First-principles data

1. Mg2PtGa8 (P4/mmm): r2SCAN electric field gradient Vzz at Pt 5.03 ×10²¹ V/m², ηQ(Pt) 0.00
2. Rh7Pt2 (P-31m): r2SCAN electric field gradient Vzz at Pt 1.18 ×10²¹ V/m², ηQ(Pt) 0.00
3. ZnAuPtMg (I-4m2): r2SCAN electric field gradient Vzz at Pt 7.34 ×10²¹ V/m², ηQ(Pt) 0.00
4. AuPd4Ba2Sb3 (P-4m2): r2SCAN electric field gradient Vzz at Au 15.8 ×10²¹ V/m², ηQ(Au) 0.00
5. Y2Ir5GaB2 (P4/mbm): r2SCAN electric field gradient Vzz at B -0.26 ×10²¹ V/m², magnitude of e²qQ/h at the B site 0.253 MHz
6. Hg2SiF5 (Cm): r2SCAN+rVV10 electric field gradient Vzz at Hg -28.9 ×10²¹ V/m², ηQ(Hg) 0.36, magnitude of e²qQ/h at the Hg site 271 MHz, max. NQR freq. (Hg) 138 MHz, electric field gradient Vzz at Si 0.35 ×10²¹ V/m², ηQ(Si) 0.54
7. PtRh2Co2 (C2/m): r2SCAN electric field gradient Vzz at Pt 5.02 ×10²¹ V/m², ηQ(Pt) 0.40
8. Ag5PtSr6 (Cmmm): r2SCAN electric field gradient Vzz at Pt 1.13 ×10²¹ V/m², ηQ(Pt) 0.25
9. AuPt3 (R-3m): r2SCAN electric field gradient Vzz at Au -1.29 ×10²¹ V/m², ηQ(Au) 0.00, magnitude of e²qQ/h at the Au site 17.1 MHz, max. NQR freq. (Au) 8.55 MHz
10. PtSrSb2 (P21/m): r2SCAN+rVV10 electric field gradient Vzz at Pt 6.28 ×10²¹ V/m², ηQ(Pt) 0.03
11. Ni2IrSb (P4/mmm): r2SCAN electric field gradient Vzz at Ir -23.0 ×10²¹ V/m², ηQ(Ir) 0.00
12. NbNiAuAl (P4mm): r2SCAN electric field gradient Vzz at Au -6.91 ×10²¹ V/m², ηQ(Au) 0.00, magnitude of e²qQ/h at the Au site 91.5 MHz, max. NQR freq. (Au) 45.7 MHz
13. Al12Ir6Ca (R-3m): r2SCAN electric field gradient Vzz at Ir 8.49 ×10²¹ V/m², ηQ(Ir) 0.99
14. IrAgIn4 (I4/mcm): r2SCAN electric field gradient Vzz at Ir 2.99 ×10²¹ V/m², ηQ(Ir) 0.00, magnitude of e²qQ/h at the Ir site 59.0 MHz, max. NQR freq. (Ir) 29.5 MHz
15. SnAlAu (C2/m): r2SCAN electric field gradient Vzz at Au -10.2 ×10²¹ V/m², ηQ(Au) 0.50, magnitude of e²qQ/h at the Au site 135 MHz, max. NQR freq. (Au) 70.3 MHz
16. Ga2IrMgSr2 (Ibam): r2SCAN electric field gradient Vzz at Ir 3.34 ×10²¹ V/m², ηQ(Ir) 0.49, magnitude of e²qQ/h at the Ir site 66.0 MHz, max. NQR freq. (Ir) 34.3 MHz
17. PtMn2Cr (P4/mmm): r2SCAN electric field gradient Vzz at Pt -1.66 ×10²¹ V/m², ηQ(Pt) 0.00
18. Ir2Ni6Mn (P-1): r2SCAN electric field gradient Vzz at Ir -3.37 ×10²¹ V/m², ηQ(Ir) 0.84
19. IrRh3 (I4/mmm): r2SCAN electric field gradient Vzz at Ir -0.46 ×10²¹ V/m², ηQ(Ir) 0.00, magnitude of e²qQ/h at the Ir site 9.17 MHz, max. NQR freq. (Ir) 4.59 MHz
20. AuZnRbSe2 (Cmme): r2SCAN+rVV10 electric field gradient Vzz at Au -44.5 ×10²¹ V/m², ηQ(Au) 0.65, magnitude of e²qQ/h at the Au site 589 MHz, max. NQR freq. (Au) 315 MHz
21. Sn2Au2Mg2Ba (R-3m): r2SCAN electric field gradient Vzz at Au 18.0 ×10²¹ V/m², ηQ(Au) 0.00, magnitude of e²qQ/h at the Au site 238 MHz, max. NQR freq. (Au) 119 MHz
22. Tl2HgI8 (C2/m): r2SCAN+rVV10 electric field gradient Vzz at Hg 13.1 ×10²¹ V/m², ηQ(Hg) 0.03, magnitude of e²qQ/h at the Hg site 123 MHz, max. NQR freq. (Hg) 61.4 MHz
23. HgAg2GeTeSe3 (Cm): r2SCAN+rVV10 electric field gradient Vzz at Hg 19.9 ×10²¹ V/m², ηQ(Hg) 0.43, magnitude of e²qQ/h at the Hg site 187 MHz, max. NQR freq. (Hg) 96.1 MHz
24. double perovskite OsCuSr2O6: r2SCAN+U electric field gradient Vzz at Os -11.0 ×10²¹ V/m², ηQ(Os) 0.00, magnitude of e²qQ/h at the Os site 228 MHz, max. NQR freq. (Os) 114 MHz
25. CdSr6Li2 (Fmmm): r2SCAN electric field gradient Vzz at Li 0.02 ×10²¹ V/m², electric field gradient Vzz at Cd 3.55 ×10²¹ V/m², ηQ(Cd) 0.83
26. Pd3IrCa2As4 (P-4m2): r2SCAN electric field gradient Vzz at Ir -10.9 ×10²¹ V/m², ηQ(Ir) 0.00
27. AuNd2P3 (Pnma): r2SCAN electric field gradient Vzz at Au 33.9 ×10²¹ V/m², ηQ(Au) 0.32, magnitude of e²qQ/h at the Au site 449 MHz, max. NQR freq. (Au) 228 MHz
28. AlNiPt2 (P4/mmm): r2SCAN electric field gradient Vzz at Pt -15.8 ×10²¹ V/m², ηQ(Pt) 0.61
29. Sn2Au (R-3m): r2SCAN electric field gradient Vzz at Au -8.63 ×10²¹ V/m², ηQ(Au) 0.00, magnitude of e²qQ/h at the Au site 114 MHz, max. NQR freq. (Au) 57.0 MHz
30. OsY2LiO6 (P21/c): r2SCAN electric field gradient Vzz at Os 3.36 ×10²¹ V/m², ηQ(Os) 0.73, magnitude of e²qQ/h at the Os site 69.8 MHz, max. NQR freq. (Os) 37.8 MHz
31. Sr8Ag2Au (C2/m): r2SCAN electric field gradient Vzz at Au 5.71 ×10²¹ V/m², ηQ(Au) 0.61, magnitude of e²qQ/h at the Au site 75.5 MHz, max. NQR freq. (Au) 40.0 MHz
32. AuGe2S2 (C2/m): r2SCAN+rVV10 electric field gradient Vzz at Au -34.9 ×10²¹ V/m², ηQ(Au) 0.01, magnitude of e²qQ/h at the Au site 462 MHz, max. NQR freq. (Au) 231 MHz